Calculated properties

1. La10Si8O3 [P6/mmm], Si 2p core level, reference: silicon, in space group 227: r2SCAN binding energy E$_{B}$ (E$_{F}$ = 0) 98.33 eV, core-level shift -0.46 eV, initial-state shift -0.05 eV, screening contribution to the core-level shift -0.42 eV
2. orthorhombic AlAu [Pnma], Au 4f photoelectron line, reference: gold, in space group 225: r2SCAN binding energy E$_{B}$ (E$_{F}$ = 0) 85.56 eV, core-level shift 1.56 eV, initial-state shift 1.56 eV, screening contribution to the core-level shift 0.00 eV
3. Sc6SbS4 [Cmcm], S 2p core level, reference: 2H-TaS2, in space group 194: r2SCAN binding energy E$_{B}$ (E$_{F}$ = 0) 163.10 eV, core-level shift 2.29 eV, initial-state shift 1.99 eV, screening contribution to the core-level shift 0.30 eV
4. orthorhombic PtSi [Pnma], Si 2p3/2 core level: HSE06 binding energy E$_{B}$ (E$_{F}$ = 0) 100.47 eV
5. orthorhombic CrYB$_{4}$ [Pbam], B 1s photoelectron line, reference: ZrB2, in space group 191: r2SCAN binding energy E$_{B}$ (E$_{F}$ = 0) 187.24 eV, core-level shift -0.66 eV, initial-state shift -0.70 eV, screening contribution to the core-level shift 0.04 eV
6. ScAuGe [P63mc], Sc 2p3/2 core level: HSE06 binding energy E$_{B}$ (E$_{F}$ = 0) 398.64 eV
7. orthorhombic Pd$_{2}$CoTe$_{2}$ [Ibam], Te 3d photoelectron line, reference: NiTe2, in space group 164: r2SCAN binding energy E$_{B}$ (E$_{F}$ = 0) 573.40 eV, core-level shift 0.78 eV, initial-state shift 0.48 eV, screening contribution to the core-level shift 0.30 eV
8. rhombohedral Nb$_{6}$Sr$_{7}$O$_{21}$ [R$\bar{3}$], Sr 3d photoelectron line, reference: strontium, in space group 225: r2SCAN binding energy E$_{B}$ (E$_{F}$ = 0) 134.28 eV, core-level shift 0.08 eV, initial-state shift -1.20 eV, screening contribution to the core-level shift 1.28 eV
9. D019 Ir$_{3}$W, Ir 4f photoelectron line, reference: iridium, in space group 225: r2SCAN binding energy E$_{B}$ (E$_{F}$ = 0) 60.91 eV, core-level shift 0.11 eV, initial-state shift 0.07 eV, screening contribution to the core-level shift 0.03 eV
10. Cu2HgSnS4 [I-42m], Sn 3d core level, reference: white tin, in space group 141: r2SCAN binding energy E$_{B}$ (E$_{F}$ = 0) 486.17 eV, core-level shift 1.27 eV, initial-state shift 0.83 eV, screening contribution to the core-level shift 0.44 eV
11. Cu3Au-type SnNi$_{3}$, Sn 3d photoelectron line, reference: white tin, in space group 141: r2SCAN binding energy E$_{B}$ (E$_{F}$ = 0) 484.77 eV, core-level shift -0.13 eV, initial-state shift -0.38 eV, screening contribution to the core-level shift 0.25 eV
12. orthorhombic Hf$_{3}$ScN [Pmn2$_{1}$], N 1s photoelectron line, reference: TiN, in space group 225: r2SCAN binding energy E$_{B}$ (E$_{F}$ = 0) 396.58 eV, core-level shift -0.59 eV, initial-state shift -0.72 eV, screening contribution to the core-level shift 0.13 eV
13. L12 Co$_{3}$V, Co 2p photoelectron line, reference: CoTe2, in space group 164: r2SCAN binding energy E$_{B}$ (E$_{F}$ = 0) 778.24 eV, core-level shift 0.18 eV, initial-state shift 0.69 eV, screening contribution to the core-level shift -0.51 eV
14. orthorhombic Y$_{2}$B$_{3}$C$_{2}$ [Cmmm], Y 3d photoelectron line, reference: yttrium, in space group 194: r2SCAN binding energy E$_{B}$ (E$_{F}$ = 0) 155.40 eV, core-level shift -0.40 eV, initial-state shift -0.88 eV, screening contribution to the core-level shift 0.47 eV
15. orthorhombic hafnium pentatelluride (HfTe$_{5}$) [Cmcm], Te 3d photoelectron line, reference: NiTe2, in space group 164: r2SCAN binding energy E$_{B}$ (E$_{F}$ = 0) 572.92 eV, core-level shift 0.30 eV, initial-state shift -0.01 eV, screening contribution to the core-level shift 0.32 eV
16. triclinic Ru$_{2}$Y$_{13}$ [P$\bar{1}$], Ru 3d photoelectron line, reference: ruthenium, in space group 194: r2SCAN binding energy E$_{B}$ (E$_{F}$ = 0) 279.20 eV, core-level shift -0.80 eV, initial-state shift -1.15 eV, screening contribution to the core-level shift 0.35 eV
17. trigonal Ti$_{6}$O [P$\bar{3}$1m], O 1s photoelectron line: HSE06 binding energy E$_{B}$ (E$_{F}$ = 0) 531.32 eV
18. monoclinic AlPt$_{2}$Ca$_{2}$ [C2/c], Ca 2p3/2 photoelectron line: HSE06 binding energy E$_{B}$ (E$_{F}$ = 0) 345.03 eV
19. L10 MnPd [P4/mmm], Pd 3d core level, reference: palladium, in space group 225: r2SCAN binding energy E$_{B}$ (E$_{F}$ = 0) 336.97 eV, core-level shift 1.89 eV, initial-state shift 1.21 eV, screening contribution to the core-level shift 0.68 eV
20. orthorhombic CoW$_{2}$B$_{2}$ [Immm], W 4f photoelectron line, reference: tungsten, in space group 229: r2SCAN binding energy E$_{B}$ (E$_{F}$ = 0) 31.59 eV, core-level shift 0.19 eV, initial-state shift 0.24 eV, screening contribution to the core-level shift -0.05 eV
21. cubic niobium monoxide (NbO) [Pm$\bar{3}$m], Nb 3d photoelectron line, reference: niobium, in space group 229: r2SCAN binding energy E$_{B}$ (E$_{F}$ = 0) 204.01 eV, core-level shift 1.71 eV, initial-state shift 1.91 eV, screening contribution to the core-level shift -0.19 eV
22. cubic neptunium sesquicarbide (Np$_{2}$C$_{3}$) [I$\bar{4}$3d], C 1s photoelectron line, reference: graphite, in space group 194: r2SCAN binding energy E$_{B}$ (E$_{F}$ = 0) 282.49 eV, core-level shift -1.91 eV, initial-state shift -0.62 eV, screening contribution to the core-level shift -1.29 eV
23. orthorhombic ZnPtSc [Cmcm], Sc 2p photoelectron line, reference: scandium, in space group 194: r2SCAN binding energy E$_{B}$ (E$_{F}$ = 0) 398.84 eV, core-level shift 0.54 eV, initial-state shift 0.24 eV, screening contribution to the core-level shift 0.29 eV
24. Cr2B [Fddd], B 1s core level, reference: ZrB2, in space group 191: r2SCAN binding energy E$_{B}$ (E$_{F}$ = 0) 187.40 eV, core-level shift -0.50 eV, initial-state shift -0.28 eV, screening contribution to the core-level shift -0.22 eV
25. CaMgRhIn3 [Pmma], Rh 3d5/2 core level: HSE06 binding energy E$_{B}$ (E$_{F}$ = 0) 304.61 eV
26. hexagonal Hf$_{5}$Si$_{3}$ [P6$_{3}$/mcm], Hf 4f photoelectron line, reference: hafnium, in space group 194: r2SCAN binding energy E$_{B}$ (E$_{F}$ = 0) 14.04 eV, core-level shift -0.16 eV, initial-state shift -0.25 eV, screening contribution to the core-level shift 0.09 eV
27. orthorhombic AlZr$_{3}$N [Cmcm], N 1s photoelectron line, reference: TiN, in space group 225: r2SCAN binding energy E$_{B}$ (E$_{F}$ = 0) 396.88 eV, core-level shift -0.29 eV, initial-state shift -0.31 eV, screening contribution to the core-level shift 0.02 eV
28. rutile molybdenum dioxide [P4$_{2}$/mnm], Mo 3d5/2 photoelectron line: r2SCAN+U binding energy E$_{B}$ (E$_{F}$ = 0) 229.18 eV
29. cubic Cu$_{7}$Mn [Fm$\bar{3}$m], Mn 2p photoelectron line, reference: ferromagnetic MnP, in space group 62: r2SCAN binding energy E$_{B}$ (E$_{F}$ = 0) 638.83 eV, core-level shift 0.13 eV, initial-state shift -0.28 eV, screening contribution to the core-level shift 0.41 eV
30. tetragonal Ti$_{3}$Ge [I$\bar{4}$], Ti 2p photoelectron line, reference: titanium, in space group 194: r2SCAN binding energy E$_{B}$ (E$_{F}$ = 0) 453.45 eV, core-level shift -0.35 eV, initial-state shift -0.21 eV, screening contribution to the core-level shift -0.14 eV
31. B2 AlSc [Pm$\bar{3}$m], Sc 2p photoelectron line, reference: scandium, in space group 194: r2SCAN binding energy E$_{B}$ (E$_{F}$ = 0) 398.48 eV, core-level shift 0.18 eV, initial-state shift 0.04 eV, screening contribution to the core-level shift 0.14 eV
32. TaW3 [Immm], W 4f core level, reference: tungsten, in space group 229: r2SCAN binding energy E$_{B}$ (E$_{F}$ = 0) 30.92 eV, core-level shift -0.48 eV, initial-state shift -0.49 eV, screening contribution to the core-level shift 0.01 eV